| Formula | System | Theory | Remark | Base-10 logarithm of the limiting high-pressure rate constant k$_{∞}$ in cm³ molecule⁻¹ s⁻¹ at 100 °C | Base-10 logarithm of the limiting high-pressure rate constant k$_{∞}$ in cm³ molecule⁻¹ s⁻¹ at 200 °C | Base-10 logarithm of the limiting high-pressure rate constant k$_{∞}$ in cm³ molecule⁻¹ s⁻¹ at 300 °C | Base-10 logarithm of the limiting high-pressure rate constant k$_{∞}$ in cm³ molecule⁻¹ s⁻¹ at 400 °C |
|---|---|---|---|---|---|---|---|
| gas-phase reaction HCl + cyclo[OSiH2OSiH2OSiH2OSiH2] → HOSiH2OSiH2OSiH2OSiH2Cl | second reactant: a molecular model of a siloxane ring of four Si; surface modeled: silica | transition-state theory with Eckart tunneling on PW6B95-D3(BJ)//ωB97X-D3(BJ) | not checked against measurements; part of the path wasn't followed, so the barrier may be higher | -24.7 | -22.3 | -20.6 | -19.5 |
| the gas-phase ligand exchange TaF5 + BCl3 → TaClF4 + BCl2F | - | transition-state theory with Eckart tunneling on ωB97M-V//ωB97X-D3(BJ) | not checked against measurements; overstated, as the saddle lies below the reactants | -10.8 | -11.6 | -12.1 | -12.4 |
| gas-phase abstraction SiH(N(CH3)2)3 + OH → Si(N(CH3)2)3 + H2O | - | transition-state theory with Eckart tunneling on ωB97M-V//ωB97X-D3(BJ) | overstated, as the saddle lies below the reactants | -11.4 | -11.7 | -11.8 | -11.9 |
| gas-phase reaction of WF$_{6}$ with Al(N(CH$_{3}$)$_{2}$)3 giving W(N(CH$_{3}$)$_{2}$)F$_{5}$ and Al(N(CH$_{3}$)$_{2}$)2F by ligand exchange | - | transition-state theory with Eckart tunneling on PW6B95-D3(BJ)//ωB97X-D3(BJ) | not checked against measurements; overstated, as the saddle lies below the reactants | -13.5 | -13.8 | -14.0 | -14.1 |
| gas-phase protolysis Rh(C2H4)2Cp + HI → Rh(C2H4)2I + CpH | - | transition-state theory with Eckart tunneling on ωB97M-V//ωB97X-D3(BJ) | this method missed its lab check on rates | -24.4 | -22.2 | -20.7 | -19.7 |
| the gas-phase reaction H2O + Si(NH2)4 → NH3 + Si(OH)(NH2)3 | second reactant: a molecular model of an amino group; surface modeled: silicon nitride | transition-state theory with Eckart tunneling on CCSD(T)//ωB97X-D3(BJ) | not checked against measurements | -24.7 | -22.3 | -20.7 | -19.6 |
| the gas-phase ligand exchange ZnCl2 + Si2H6 → ZnHCl + SiH3SiH2Cl | - | transition-state theory with Eckart tunneling on CCSD(T)//ωB97X-D3(BJ) | not checked against measurements; its basis overbinds saddles with such heavy atoms, so the barrier is probably too low | -26.6 | -23.8 | -21.9 | -20.6 |
| gas-phase reaction Al(CH3)3 + cyclo[CH2SiH2CH2SiH2] → Al(CH2SiH2CH2SiH2CH3)(CH3)2 | second reactant: a molecular model of a carbosilane ring of two Si; surface modeled: a low-k organosilicate | transition-state theory with Eckart tunneling on PBE0-D3(BJ)//ωB97X-D3(BJ) | not checked against measurements | -26.7 | -24.3 | -22.6 | -21.5 |
| gas-phase reaction WF6 + Si(OOH)(OSiH3)3 → W(OOSi(OSiH3)3)F5 + HF | second reactant: a molecular model of a hydroperoxide; surface modeled: silica | transition-state theory with Eckart tunneling on r2SCAN-D4//ωB97X-D3(BJ) | not checked against measurements | -24.3 | -22.6 | -21.5 | -20.7 |
| gas-phase reaction Hf(N(CH3)2)3Cp + Si(NH2)4 → Hf(NHSi(NH2)3)(N(CH3)2)3 + CpH | second reactant: a molecular model of an amino group; surface modeled: silicon nitride | transition-state theory with Eckart tunneling on PW6B95-D3(BJ)//ωB97X-D3(BJ) | not checked against measurements; another of the model's groups binds in the highest saddle, which may lie too low | -25.8 | -23.9 | -22.6 | -21.7 |
| the gas-phase addition WOF4 + HI → W(OH)F4I | - | transition-state theory with Eckart tunneling on r2SCAN-D4//ωB97X-D3(BJ) | not checked against measurements; may be far slower at low pressure | -23.8 | -21.6 | -20.1 | -19.0 |
| Ta((CH$_{3}$)$_{3}$CN)(N(CH$_{3}$)$_{2}$)3 + NH$_{3}$ → Ta((CH$_{3}$)$_{3}$CNH)(N(CH$_{3}$)$_{2}$)3(NH$_{2}$) (addition, gas phase) | - | transition-state theory with Eckart tunneling on r2SCAN-D4//ωB97X-D3(BJ) | not checked against measurements; may be far slower at low pressure | -19.4 | -18.3 | -17.5 | -16.8 |
| gas-phase reaction Hf(CH3)2Cp2 + HOSiH2OSiH2OH → Hf(OSiH2OSiH2OH)(CH3)2Cp + CpH | second reactant: a molecular model of a pair of neighbouring silanols; surface modeled: silica | transition-state theory with Eckart tunneling on ωB97M-V//ωB97X-D3(BJ) | not checked against measurements; a proton relay through the neighboring OH wasn't searched, and can be far lower; another of the model's groups binds in the highest saddle, which may lie too low; part of the path wasn't followed, so the barrier may be higher | -23.6 | -22.3 | -21.4 | -20.7 |
| gas-phase reaction MoF6 + Si(NH2)4 → Mo(NH2)F5 + SiF(NH2)3 | second reactant: a molecular model of an amino group; surface modeled: silicon nitride | transition-state theory with Eckart tunneling on PBE0-D3(BJ)//ωB97X-D3(BJ) | not checked against measurements | -18.7 | -18.0 | -17.6 | -17.2 |
| WF$_{6}$ + TiCl$_{4}$ → WClF$_{5}$ + TiCl$_{3}$F (gas-phase ligand exchange) | - | transition-state theory with Eckart tunneling on r2SCAN-D4//ωB97X-D3(BJ) | not checked against measurements | -23.3 | -21.5 | -20.3 | -19.5 |
| conversion of Ir(acac)(CO)$_{2}$ to IrH(acac)(CH$_{3}$)(CO)$_{2}$ by vapor-phase oxidative addition of CH$_{4}$ | acac: acetylacetonate | transition-state theory with Eckart tunneling on r2SCAN-D4//ωB97X-D3(BJ) | the same calculation in ωB97M-V missed its lab check on rates; may be far slower at low pressure | -34.7 | -29.9 | -26.8 | -24.6 |
| the gas-phase reaction MoCl5 + cyclo[NHSiH2NHSiH2] → Mo(cyclo[NSiH2NHSiH2])Cl4 + HCl | second reactant: a molecular model of a silazane ring of two Si; surface modeled: silicon nitride | transition-state theory with Eckart tunneling on r2SCAN-D4//ωB97X-D3(BJ) | not checked against measurements; a structure keeps a stray imaginary mode | -14.1 | -14.4 | -14.5 | -14.6 |
| the gas-phase abstraction Ir(MeCp)(cod) + OH → Ir(cyclo[C(CH2)CHCHCHCH])(cod) + H2O | cod: 1,5-cyclooctadiene | transition-state theory with Eckart tunneling on PW6B95-D3(BJ)//ωB97X-D3(BJ) | not checked against measurements; overstated, as the saddle lies below the reactants | -10.5 | -11.2 | -11.6 | -11.8 |
| the gas-phase oxidative addition Ru(CO)3 + H2O → RuH(OH)(CO)3 | - | transition-state theory with Eckart tunneling on r2SCAN-D4//ωB97X-D3(BJ) | the same calculation in ωB97M-V missed its lab check on rates; overstated, as the saddle lies below the reactants; may be far slower at low pressure | -10.6 | -11.2 | -11.5 | -11.8 |
| gas-phase oxidative-addition pathway from Pt(CH$_{3}$)$_{2}$(CO) + Si$_{2}$H$_{6}$ to Pt(SiH$_{3}$)$_{2}$(CH$_{3}$)$_{2}$(CO) | - | transition-state theory with Eckart tunneling on PW6B95-D3(BJ)//ωB97X-D3(BJ) | the same calculation in ωB97M-V missed its lab check on rates; overstated, as the saddle lies below the reactants; may be far slower at low pressure | -9.5 | -10.0 | -10.7 | -11.2 |
| the gas-phase ligand exchange MoO2Cl2 + AlH(CH3)2 → MoH(O)2Cl + Al(CH3)2Cl | - | transition-state theory with Eckart tunneling on CCSD(T)//ωB97X-D3(BJ) | not checked against measurements; in ωB97M-V at 300 °C it's limited by collisions, so only an upper bound; overstated, as the saddle lies below the reactants; its basis overbinds saddles with such heavy atoms, so the barrier is probably too low | -9.5 | -9.4 | -9.4 | -9.6 |
| the gas-phase protolysis PtCl2(CO)2 + HI → PtClI(CO)2 + HCl | - | transition-state theory with Eckart tunneling on PW6B95-D3(BJ)//ωB97X-D3(BJ) | the same calculation in ωB97M-V missed its lab check on rates | -20.4 | -18.9 | -17.9 | -17.1 |
| the gas-phase ligand exchange Nb((CH3)3CN)(N(CH3)2)3 + BH3 → NbH((CH3)3CN)(N(CH3)2)2 + BH2N(CH3)2 | - | transition-state theory with Eckart tunneling on r2SCAN-D4//ωB97X-D3(BJ) | not checked against measurements; in ωB97M-V at 300 °C it's limited by collisions, so only an upper bound; overstated, as the saddle lies below the reactants; a second search found a slower path, over a saddle | -9.2 | -9.2 | -9.1 | -9.1 |
| gas-phase formation of W(SiCl$_{3}$)F$_{5}$ and HF from WF$_{6}$ and SiHCl$_{3}$ by silylation | - | transition-state theory with Eckart tunneling on ωB97M-V//ωB97X-D3(BJ) | not checked against measurements | -47.2 | -40.3 | -35.8 | -32.5 |
| gas-phase ligand exchange Pt(CH3)2(cod) + Si2H6 → PtH(CH3)(cod) + CH3SiH2SiH3 | cod: 1,5-cyclooctadiene | transition-state theory with Eckart tunneling on r2SCAN-D4//ωB97X-D3(BJ) | not checked against measurements; part of the path wasn't followed, so the barrier may be higher | -23.9 | -22.2 | -21.0 | -20.2 |
| NbF$_{5}$ + AlH$_{3}$ → NbHF$_{4}$ + AlH$_{2}$F (gas-phase ligand exchange) | - | transition-state theory with Eckart tunneling on PW6B95-D3(BJ)//ωB97X-D3(BJ) | not checked against measurements; in ωB97M-V at 300 °C it's limited by collisions, so only an upper bound; overstated, as the saddle lies below the reactants | -9.4 | -9.3 | -9.3 | -9.2 |
| the gas-phase reaction MoOF4 + cyclo[OSiH2OSiH2OSiH2OSiH2] → MoO(OSiH2OSiH2OSiH2OSiH2F)F3 | second reactant: a molecular model of a siloxane ring of four Si; surface modeled: silica | transition-state theory with Eckart tunneling on PW6B95-D3(BJ)//ωB97X-D3(BJ) (ωB97X-V for some structures) | not checked against measurements | -17.8 | -17.2 | -16.8 | -16.5 |
| the gas-phase ligand exchange SnCl4 + Al(CH3)3 → Sn(CH3)Cl3 + Al(CH3)2Cl | - | transition-state theory with Eckart tunneling on PBE0-D3(BJ)//ωB97X-D3(BJ) | not checked against measurements; overstated, as the saddle lies below the reactants | -14.0 | -14.1 | -14.2 | -14.2 |
| gas-phase formation of Ta(SiCl$_{3}$)Cl$_{4}$ and HCl from TaCl$_{5}$ and SiHCl$_{3}$ by silylation | - | transition-state theory with Eckart tunneling on PBE0-D3(BJ)//ωB97X-D3(BJ) | not checked against measurements | -33.6 | -29.7 | -27.1 | -25.3 |
| gas-phase formation of MoO$_{2}$(SiH$_{3}$)Br and HBr from MoO$_{2}$Br$_{2}$ and SiH$_{4}$ by silylation | - | transition-state theory with Eckart tunneling on CCSD(T)//ωB97X-D3(BJ) | not checked against measurements; its basis overbinds saddles with such heavy atoms, so the barrier is probably too low | -35.5 | -30.6 | -27.4 | -25.1 |
| gas-phase reaction Si(OCH3)3(CH2CH2CH3) + Si(OH)(CH3)(OSiH3)2 → Si(CH3)(OSiH3)2(OSi(OCH3)2(CH2CH2CH3)) + CH3OH | second reactant: a molecular model of a silanol beside a methyl; surface modeled: a low-k organosilicate | transition-state theory with Eckart tunneling on PW6B95-D3(BJ)//ωB97X-D3(BJ) | not checked against measurements | -25.8 | -24.3 | -23.2 | -22.5 |
| the gas-phase reaction Hf(CH3O)(MeCp)2(CH3) + cyclo[NHSiH2NHSiH2] → Hf(NHSiH2NHSiH2CH3)(CH3O)(MeCp)2 | second reactant: a molecular model of a silazane ring of two Si; surface modeled: silicon nitride | transition-state theory with Eckart tunneling on PBE0-D3(BJ)//ωB97X-D3(BJ) | not checked against measurements; a structure keeps a stray imaginary mode | -25.9 | -24.0 | -22.7 | -21.8 |